Simulation summary

crystal & symmetry & case & functional & remark & PAW-sphere p spin population of the atom [electrons] \\
\hline
HfZrO4 & Pc & vacancy of O next to a vacancy of Zr, polar orthorhombic phase, Hf and Zr in alternate (001) planes, charge -3, spin 1/2, on the O site with 1 Hf and 2 Zr at a mean 2.11 Å, about C1 symmetry, nucleus: O with 1 Zr at 1.92 Å and 1 Hf at 2.00 Å, 4.85 Å from the atom with the most spin & DFT-HSE06 & - & 0.006 \\
quartz (silicon(IV) oxide) & P3$_{2}$21, trigonal & pair made of an As-on-Si substitution and a C-on-O substitution, charge 0, spin 1/2, about C1 symmetry, nucleus: O with 2 Si at 1.60 to 1.61 Å, 2.87 Å from the atom with the most spin & DFT-HSE06 & - & 0.014 \\
sinoite (disilicon dinitride oxide) & - & pair made of a N vacancy and the H interstitial, charge -1, spin 1/2, about C1 symmetry, nucleus: N with 3 Si at 1.71 to 1.78 Å, 3.21 Å from the atom with the most spin & DFT-HSE06 & this charge is never the stable one & 0.025 \\
α-aluminum(III) oxide & - & pair made of a Si-on-Al substitution and an Al vacancy, charge +1, spin 3/2, about C3 symmetry, nucleus: O with 4 Al at 1.86 to 2.07 Å, 2.28 Å from the atom with the most spin, mean of 3 alike & DFT-HSE06 & the ground state is unsure & 0.134 \\
beta-trisilicon tetranitride & P6$_{3}$/m, hexagonal & Ti-on-Si substitution, charge -1, spin 1/2, about Cs symmetry, nucleus: N with 2 Si at 1.67 to 1.68 Å and 1 Ti at 1.93 Å, 1.93 Å from the atom with the most spin, mean of 2 alike & DFT-HSE06 & - & -0.007 \\
HfSiO$_{4}$ (hafnium(IV) silicate) & I4$_{1}$/amd, tetragonal & oxygen divacancy, charge -1, spin 1/2, about C1 symmetry, nucleus: O with 1 Si at 1.62 Å and 2 Hf at 2.23 to 2.27 Å, 2.27 Å from the atom with the most spin & DFT-HSE06 & this charge is never the stable one & 0.006 \\
m-hafnium(IV) oxide & - & Fe-on-Hf substitution, charge -1, spin 5/2, about C1 symmetry, nucleus: O with 3 Hf at 2.11 to 2.23 Å and 1 Fe at 2.20 Å, 2.2 Å from the atom with the most spin & DFT-HSE06 & - & 0.058 \\
InGaZnO4 & P2/m & interstitial F, Ga and Zn ordered in rows, charge +2, spin 3/2, about Cs symmetry, nucleus: O with 1 Ga at 1.90 Å and 2 Zn at 1.98 to 2.02 Å, 6.61 Å from the atom with the most spin, mean of 2 alike & DFT-HSE06 & - & 0.303 \\
wurtzite gallium mononitride & - & Li-on-Ga substitution, charge +1, spin 3/2, about Cs symmetry, nucleus: N with 3 Ga at 1.91 to 1.92 Å and 1 Li at 1.95 Å, 3.35 Å from the atom with the most spin & DFT-HSE06 & a lower, rearranged state exists; the ground state is unsure & 0.119 \\
rutile titanium(IV) oxide & - & Ga-on-Ti substitution, charge +1, spin 1, about Cs symmetry, nucleus: O with 3 Ti at 1.93 to 2.00 Å, 2.75 Å from the atom with the most spin, mean of 4 alike & DFT-HSE06 & - & 0.017 \\
bixbyite In2O3 & Ia-3 & vacancy of In, charge +1, spin 1, on the In site with 6 O at a mean 2.19 Å, about C1 symmetry, nucleus: O with 3 In at 2.07 to 2.13 Å, 2.98 Å from the atom with the most spin & DFT-HSE06 & a lower, rearranged state exists; the state is in doubt & 0.031 \\
wurtzite ZnO & P63mc & vacancy of O next to a vacancy of Zn, charge +1, spin 1/2, about C1 symmetry, nucleus: O with 3 Zn at 1.88 to 1.90 Å, 3.48 Å from the atom with the most spin & DFT-HSE06 & - & 0.017 \\
wurtzite AlN & P63mc & interstitial H next to interstitial N, charge -1, spin 1/2, about Cs symmetry, nucleus: N with 4 Al at 1.76 to 1.94 Å and 1 N at 2.00 Å, part of the defect and with the most spin & DFT-HSE06 & this charge is never the stable one & 0.434 \\
c-boron nitride & - & B self-interstitial, charge +2, spin 1/2, about C3v symmetry, nucleus: N with 4 B at 1.54 to 1.58 Å, 3.54 Å from the atom with the most spin, mean of 3 alike & DFT-HSE06 & this charge is never the stable one & 0.002 \\